According to DFT-HSE06, the (11-20) surface of BiGaO3 in R-3 (7.8 Å film) has a surface energy of 0.54 J/m2.